crystal  space group  theory  relaxation-time-normalized electrical conductivity of the undoped crystal at 300 K [×10¹⁸ per Ω m s]  relaxation-time-normalized electrical conductivity of the undoped crystal at 600 K [×10¹⁸ per Ω m s]  relaxation-time-normalized electrical conductivity of the undoped crystal at 900 K [×10¹⁸ per Ω m s]
rhombohedral In$_4$CuSbS$_8$  No. 160  HSE06 with spin–orbit coupling  0.0040  0.29  1.3